DFT results

Mg4Pd15Sn [P4/mmm] by r2SCAN meta-GGA => ħω_p 3.96 eV, root-mean-square Fermi velocity 3.38 ×10⁵ m/s, bulk resistivity × electron mean free path 13.2 ×10⁻¹⁶ Ω m², lowest Drude plasma frequency 3.44 eV, highest plasma frequency ωp in any direction 4.19 eV, ρλ product along the best axis 12.0 ×10⁻¹⁶ Ω m²